First-principles data

I41/amd Sn(110) on Pmn21 Cu2CdSiSe4(010)
functional: r2SCAN+rVV10
minimum interfacial distance: 2.60 Å
interfacial dipole: 0.142 eV

monoclinic Te2O5(001) with a cubic ZrMo2(111) overlayer
functional: r2SCAN+rVV10
minimum interfacial distance: 1.99 Å
interfacial dipole: -2.14 eV

trigonal SiO2(10-10) with an α-B6O(01-12) overlayer
functional: r2SCAN+rVV10
minimum interfacial distance: 1.41 Å

P-3m1 SrMg2Sb2(10-11) on P3121 GeO2(10-10)
functional: r2SCAN+rVV10
minimum interfacial distance: 1.89 Å
interfacial dipole: -1.52 eV

Fm-3m VN(100) on Fm-3m Cs2PbCl6(100)
functional: r2SCAN+rVV10
minimum interfacial distance: 2.36 Å
interfacial dipole: -1.13 eV

rhombohedral Bi2Se3(0001) with an orthorhombic CrB(010) overlayer
functional: r2SCAN+rVV10
minimum interfacial distance: 2.25 Å
interfacial dipole: -0.699 eV

P41212 Ti5Si4(100) on R-3m NaHoS2(0001)
functional: r2SCAN+rVV10
minimum interfacial distance: 2.60 Å
interfacial dipole: 2.67 eV

hexagonal MoSe2(0001) with a cubic Ni3Ge(111) overlayer
functional: r2SCAN+rVV10
minimum interfacial distance: 2.43 Å
interfacial dipole: 0.456 eV

hexagonal TlInS2(0001) with a tetragonal TiAl(001) overlayer
functional: r2SCAN+rVV10
minimum interfacial distance: 2.75 Å
interfacial dipole: 1.22 eV

rhombohedral NaScO2(10-14) with a face-centered cubic Ag(110) overlayer, fit 2
functional: r2SCAN+rVV10
minimum interfacial distance: 2.33 Å
interfacial dipole: 1.51 eV

cubic KNiF3(100) with a cubic FeNi3(100) overlayer
functional: r2SCAN+rVV10
minimum interfacial distance: 2.11 Å
interfacial dipole: 0.861 eV

t-ZrO2(001) with a cubic Nb3Ge(100) overlayer
functional: r2SCAN+rVV10
minimum interfacial distance: 2.20 Å
interfacial dipole: -0.521 eV

P4/mbm Hf3Si2(100) on P42/nmc ZrO2(001)
functional: r2SCAN+rVV10
minimum interfacial distance: 1.99 Å
interfacial dipole: -0.189 eV

Fm-3m Ca(111) on Fm-3m ThO2(111)
functional: r2SCAN+rVV10
minimum interfacial distance: 2.31 Å
interfacial dipole: 1.16 eV

Fm-3m Ag(110) on R-3m KNdS2(10-14)
functional: r2SCAN+rVV10
minimum interfacial distance: 2.56 Å
interfacial dipole: 1.31 eV

rhombohedral Ba2NF(10-11) with a trigonal Sb2Te(0001) overlayer
functional: r2SCAN+rVV10
minimum interfacial distance: 3.50 Å
interfacial dipole: 2.26 eV

tetragonal HgI2(001) with a cubic LaSb(100) overlayer
functional: r2SCAN+rVV10
minimum interfacial distance: 3.37 Å
interfacial dipole: -0.979 eV

sillenite-type Bi12GeO20(100) with a hexagonal BeO(11-20) overlayer
functional: r2SCAN+rVV10
minimum interfacial distance: 1.60 Å

sulvanite-type Cu3VSe4(110) with a cubic Ir(110) overlayer
functional: r2SCAN+rVV10
minimum interfacial distance: 2.45 Å
interfacial dipole: -0.938 eV

cubic Ge(100) with a cubic KMgF3(100) overlayer
functional: r2SCAN+rVV10
minimum interfacial distance: 2.54 Å
interfacial dipole: -0.898 eV

cubic PbTe(110) with a tetragonal Ti5Te4(100) overlayer
functional: r2SCAN+rVV10
minimum interfacial distance: 2.76 Å
interfacial dipole: -0.443 eV

hexagonal AlN(10-10) with an orthorhombic ScSi(001) overlayer
functional: r2SCAN+rVV10
minimum interfacial distance: 1.80 Å
interfacial dipole: 0.366 eV

orthorhombic GeAsSe(001) with a tetragonal MoB(001) overlayer
functional: r2SCAN+rVV10
minimum interfacial distance: 2.13 Å
interfacial dipole: -0.0894 eV

tetragonal Sr4P2O(001) with a body-centered cubic V(100) overlayer
functional: r2SCAN+rVV10
minimum interfacial distance: 2.51 Å
interfacial dipole: 1.99 eV

tetragonal CdZnTe2(001) [zincblende (100)] with an α-Al(100) overlayer
functional: r2SCAN+rVV10
minimum interfacial distance: 2.61 Å
interfacial dipole: -0.164 eV

cubic MgAl2O4(100) with an inverse perovskite Ti3InN(100) overlayer
functional: r2SCAN+rVV10
minimum interfacial distance: 1.83 Å

cubic HfO2(111) with a hexagonal Cr2AlC(0001) overlayer
functional: r2SCAN+rVV10
minimum interfacial distance: 2.00 Å
interfacial dipole: 0.807 eV

tetragonal SnO2(110) with an antifluorite Ir2P(110) overlayer
functional: r2SCAN+rVV10
minimum interfacial distance: 1.74 Å
interfacial dipole: -1.10 eV

rhombohedral Sr3P2O8(0001) with an orthorhombic Ag3Sn(100) overlayer
functional: r2SCAN+rVV10
minimum interfacial distance: 2.32 Å
interfacial dipole: 1.64 eV

rhombohedral RbHoSe2(10-14) with a cubic TiN(100) overlayer, fit 2
functional: r2SCAN+rVV10
minimum interfacial distance: 2.40 Å
interfacial dipole: -0.0136 eV

cubic SiC2N4(111) with a face-centered cubic Pb(111) overlayer
functional: r2SCAN+rVV10
minimum interfacial distance: 2.53 Å

orthorhombic LaGaO3(001) with a L12 VRh3(110) overlayer
functional: r2SCAN+rVV10
minimum interfacial distance: 1.79 Å
interfacial dipole: 0.0164 eV